Simulation summary

Q: What does PBEsol give for the Hg_{Ga} defect (site 1 of 2) in In₂GaSb₃ (P3m1) (1/8 substitution)?
A: The ΔE_sub is 0.54 eV.

Task: estimate the rVV10 result for the Bi_{Mo} defect (site 4 of 4) in ordered MoS₁.₅Te₀.₅ (Pmm2) (1/8 substitution).
Answer: ΔE_sub 4.65 eV

Task: estimate the r²SCAN+SOC result for the Hf_{Ti} defect (site 1 of 2) in Ti₆NbMoC₄ (R3m) (1/12 substitution) (remark: doubtful: it includes the strain energy of another functional's geometry).
Answer: ΔE_sub 0.13 eV

Task: estimate the PBEsol result for Li substituting for Ga (5-fold site) in BaPtGa3 (C2/c) (1 in 18).
Answer: ΔE_sub 0.88 eV

Task: estimate the PBEsol result for the Ti_{Hf} defect in Hf₂CoNi (P4/mmm) (1/16 substitution).
Answer: ΔE_sub 0.12 eV

Q: What does OFR2 give for the Na_{Zr} defect (next to 12 Al, 3 Y and 1 Zr) in YZr₃Al₈ (P3m1) (1/9 substitution) (remark: doubtful: it includes the strain energy of another functional's geometry)?
A: The ΔE_sub is 1.47 eV.

Q: What does HSE06 give for the Al_{Sn} defect in YScPd₄Sn₂ (R3̄m) (1/8 substitution) (remark: doubtful)?
A: The ΔE_sub is -0.11 eV.

Q: What does r2SCAN give for Y substituting for La in La2ScIr4Ga3 (C222) (1 in 6)?
A: The ΔE_sub is 0.05 eV.

Task: estimate the LDA result for the Ba_{Sr} defect in SrGaSi (I4₁md) (1/10 substitution) (remark: doubtful: it includes the strain energy of another functional's geometry).
Answer: ΔE_sub 0.26 eV

Task: estimate the rev-vdW-DF2 result for the Te_{S} defect (site 6 of 6) in HfTiS₃Se (Cm) (1/18 substitution) (remark: doubtful: it includes the strain energy of another functional's geometry).
Answer: ΔE_sub 1.33 eV

Task: estimate the vdW-DF-cx result for Al substituting for Sn in La5Ir2Sn (Fmmm) (1 in 4) (remark: doubtful: it includes the strain energy of another functional's geometry).
Answer: ΔE_sub 1.40 eV

Task: estimate the r2SCAN result for the Te_{Cl} defect in K₂OsO₂Cl₄ (I4/mmm) (1/16 substitution).
Answer: ΔE_sub 2.40 eV